## zinc-blende AlP [F-43m], +1.6% biaxial strain in the (001) plane
GFN1-xTB (tight binding) results
mean atomic volume: 21.8 Å³ per atom

## In6Ga2Se5S3 [P3m1], -1.5% uniaxial strain along [1-100]
PBE+D3(BJ) results
mean atomic volume: 26.7 Å³ per atom

## CaLu2ZrCu4 [R-3m, No. 166], +0.75% uniaxial deformation along [0001]
GGA-PBE results
mean atomic volume: 19.7 Å³ per atom

## Cs2BaSnI6 [P4/m, No. 83]
PET-OMat-S (machine-learned potential) results
mean atomic volume: 53.6 Å³ per atom